Computed values

ordered PbTe$_{0.25}$Se$_{0.75}$ [Pm$\bar{3}$m] / PBEsol / volume per atom 29.5 Å³/atom
C4 Nb1 W3 [Pm$\bar{3}$m] / PBEsol / density 13.79 g/cm3 / mean nearest-neighbour distance 2.185 Å / a-axis length 4.369 Å / mean bond length at the Nb site for 6-fold coordination 2.185 Å / mean bond length at the W site for 6-fold coordination 2.185 Å
B2 Fe1 W2 [Immm] / PBE / a-axis length 3.171 Å / b-axis lattice constant 4.586 Å / c lattice constant 7.136 Å / density 14.24 g/cm3 / mean nearest-neighbour distance 2.108 Å / mean bond length at the Fe site for 4-fold coordination 2.084 Å
cinnabar cadmium(II) telluride (10$\bar{1}$0), 13.1 Å thick layer / PBE+D3(BJ) / electron affinity (EA) 3.90 eV [experiment: CdTe (zinc blende, F-43m): electron affinity 4.3 eV]